Computed values

Compound  Method  Energy from the start [eV]
Si: the Si(001) surface with 2 N, 1 O and 1 H added, and 1 Si removed, structure a7818b  Ours   (PBEsol)  0.30